Simulation summary

Task: estimate the r2SCAN+rVV10 result for a Br atom (bonded to H, and to Ru of the surface; donating an H bond to O) of intact adsorbed HBr on O(2×2)/Ru(0001) surface with hcp-site O at 1/4 ML coverage (at a coverage of 0.99/nm²) (remark: at best metastable, as a reacted form is lower).
Answer: Br–H bond length 1.45 Å, interatomic distance of the Br-Ru bond (adsorbate to substrate) 2.65 Å, d(H···O) of the donated H-bond 1.98 Å and z coordinate relative to the highest non-hydrogen atom of the slab without adsorbate 1.5 Å